DFT results

Task: estimate the PW6B95-D3(BJ)//ωB97X-D3(BJ) result for the gas-phase oxidative addition Rh(acac)(CO) + CH4 → RhH(acac)(CH3)(CO) (acac: acetylacetonate) (remark: the same calculation in ωB97M-V missed its lab check on transition metals' reaction enthalpies; a species has a lower, rearranged form).
Answer: enthalpy of reaction at 298 K -17.1 kJ mol⁻¹

Task: estimate the LAK on r2SCAN geometries result for a Ga atom (bonded to 5 O; 3.36 Å from the defect) at an O vacancy (charge +2; the missing O was bonded to 2 Ga and 1 Zn; nearest metals Ga at 2.1 Å, Ga at 2.7 Å, Zn at 2.7 Å, Ga at 3.4 Å and Zn at 3.9 Å) in amorphous phase of InGaZnO4 (270 K/ps quench) (remark: such values missed their lab check; a learned potential made the glass).
Answer: ⁷¹Ga NMR quadrupolar coupling parameter C_Q 10.3 MHz

Q: What does r2SCAN give for Pd on Ga's site in wurtzite GaN (space group P63mc) (in its lowest form at each charge) (remark: not checked against measurements)?
A: The lowest diagonal component of the elastic dipole tensor in its principal axes, for charge state -1 and a Fermi level at the valence band edge (positive if it swells the crystal) is 5.7 eV, the elastic dipole tensor, middle principal component, q = -1, EF at VBM, positive if the defect expands the lattice is 8.2 eV and the largest principal value of the elastic dipole tensor in charge state -1 with the Fermi level at the VBM (positive for lattice expansion) is 10.0 eV.

Task: estimate the transition-state theory on optB88-vdW//r2SCAN+rVV10 result for the reaction Mo(NtBu)2(NMe2)2 → Mo(NtBu)2(NMe2)* + NMe2* (Mo(NtBu)2(NMe2)2 = bis(tert-butylimido)bis(dimethylamido)molybdenum) at a full inhibitor layer of acetylacetone (enol) (bound by Hacac → C5H7O2* + ½ H2; 2.7 per nm²) on bare W(110) (1.48 nm² cell, gas at 10 Pa) (remark: not checked against measurements; from a constrained structure, not a true saddle; with estimated vibrations).
Answer: decadic logarithm of the rate coefficient in s⁻¹ for reaction out of the adsorbed state at 250 °C -29.3

Task: estimate the r2SCAN result for an O atom (bonded to 2 In and 1 Ga; 3.56 Å from the defect) at interstitial H (charge -1; as a hydroxyl; nearest metals Zn at 2.5 Å, In at 2.7 Å, Ga at 2.8 Å, In at 2.8 Å and In at 3.0 Å) in a-InGaZnO (In:Ga:Zn = 1:3:2) (remark: not checked against measurements; a learned potential made the glass; metals trap two of the electrons, and in HSE06 such forms are almost never as stable as charge +1; includes a lasting rearrangement of the glass; without the cell's charged background, about 0.2 eV higher per unit of positive charge; with the core hole its sign may differ).
Answer: O 1s XPS binding energy shift (initial-state approximation) referenced to the mean of all O sites in the defect-free film 0.00 eV and ΔEB(O 1s, initial state) with respect to the same site in the defect-free cell 0.14 eV

Task: estimate the scalar-relativistic ωB97M-V result for the isolated neutral Sc–I diatomic system (lowest state found, referenced to the free atoms) (remark: not checked against measurements).
Answer: interaction energy at a separation of 0.25 Å 11308.4 eV, interaction energy at a separation of 0.3 Å 7307.2 eV, interaction energy at a separation of 0.35 Å 4934.9 eV, interaction energy at a separation of 0.4 Å 3470.2 eV, interaction energy at a separation of 0.45 Å 2528.0 eV and interaction energy at a separation of 0.5 Å 1885.5 eV

Task: estimate the PBE0-D3(BJ)/SMD//B3LYP-D4 result for Si–C scission (cluster: Si(OH)3-CH3, model for: low-k OSG, etchant: HF, solvent: water) (3 further explicit waters, etchant at 1 mol/L, a second alternative to the lowest path found, dissociative path) (remark: this method missed its lab check; rough, as a constrained structure stands in for a saddle).
Answer: free energy of activation ΔG_act (25 °C, max. rise from reactants or any prior minimum) 173.3 kJ mol⁻¹

Task: estimate the r2SCAN+rVV10//rev-vdW-DF2 result for H loss from SiH2I* to give SiHI* and H* on the Si-terminated (210) facet of TiSi (axis convention b < c < a) (remark: the same calculation in rev-vdW-DF2 missed its lab check).
Answer: intrinsic activation energy of the surface step, from the adsorbed reactant 0.39 eV

Task: estimate the r2SCAN with HSE06 band edges result for a F(C) center in 4H-SiC (site 2b, first coordination shell 4 × Si, average site–Si distance 1.88 Å) (remark: an unsure finite-size correction; a charge may not be stable; the host's gap may be too narrow).
Answer: (3+/2+) thermodynamic transition level above the valence band edge 1.26 eV and (3+/2+) thermodynamic transition level below the conduction band edge 1.87 eV

Task: estimate the PBEsol result for the Au adatom on Al/Au-terminated fluorite AuAl2(110) (ideal bulk termination) (remark: the same calculation in r2SCAN missed its lab check on pure metals' adatoms; may depend on the cell's size; this ideal face wouldn't be stable in equilibrium).
Answer: migration barrier along [-110] 0.92 eV and barrier height for migration crosswise to [-110] 1.16 eV

Task: estimate the r2SCAN+rVV10 result for Al_5 on clean InP(110) (lowest-lying isomer found, unreacted with the support) (remark: this method missed its lab check; may include a change of the surface itself; rests on an intact structure that is metastable against reacting with the surface; the flat form isn't level).
Answer: Eb/n relative to isolated adatoms (positive = attractive) 0.51 eV, adatom detachment energy (one atom, final state an isolated adatom) 0.65 eV, formation energy per atom relative to the bulk metal 0.65 eV, average energy per atom needed to remove all atoms of the cluster from the surface to vacuum as free atoms 3.09 eV and binding energy relative to separate adsorbed clusters of 3 and 2 atoms (positive if bound) 1.44 eV

Q: What does rev-vdW-DF2 give for the band of the symmetric C-H stretch of CH3 bonded to Si (3 modes per cell) at the reacting site after the step O-H* + SiMe3(NMe2) → O-SiMe3* + HNMe2 on amorphous Al2O3 with 7.2 OH per nm² (1.1 nm² cell) (remark: one small patch, and a learned potential made the glass; the product may have lower forms)?
A: The bond length averaged over the stretching bonds is 1.104 Å.

Task: estimate the r2SCAN+rVV10 result for layered hexagonal (held flat) AlN with La on 8.33% of the cation sites (clamped to the wurtzite phase's (0001) plane at +3% biaxial strain, one quasi-random Al44La4N48 cell) (remark: not checked against measurements).
Answer: lattice parameter a 3.275 Å and c-axis length 4.490 Å

Task: estimate the HSE06-D3(BJ)//r2SCAN+rVV10 result for the reaction Ru(tmm)(CO)3 → Ru(tmm)(CO)2* + CO (Ru(tmm)(CO)3 = tricarbonyl(trimethylenemethane)ruthenium) at a full inhibitor layer of 2,2,6,6-tetramethyl-3,5-heptanedione (enol) (bound by Hthd + OH* → C11H19O2* + H2O; 1.4 per nm²) on amorphous SiO2 with 4.1 OH per nm² (1.45 nm² cell) (remark: not checked against measurements; one patch of a glass that a learned potential made; the reference layer relaxed to a lower form; the slab has a lower form).
Answer: E(adsorbed products) − E(separated reactants) 1.30 eV

Task: estimate the scalar-relativistic Hartree-Fock result for the isolated neutral Fe–Lu diatomic system (unrestricted formalism, lowest electronic state obtained) (remark: unlike r2SCAN's).
Answer: net unpaired electron count at an internuclear distance of 1.5 Å 3, net unpaired electron count at an internuclear distance of 1.6 Å 3, net unpaired electron count at an internuclear distance of 1.8 Å 3 and net unpaired electron count at an internuclear distance of 2 Å 3

Task: estimate the scalar-relativistic r2SCAN result for the isolated neutral Fe–Rb diatomic system (state: lowest found, ratio: interaction energy / unscreened nuclear repulsion energy) (remark: not checked against measurements).
Answer: screening function φ(0.25 Å) 0.179, screening function φ(0.3 Å) 0.142, screening function φ(0.35 Å) 0.110, screening function φ(0.4 Å) 0.0865, screening function φ(0.45 Å) 0.0695 and screening function φ(0.5 Å) 0.0568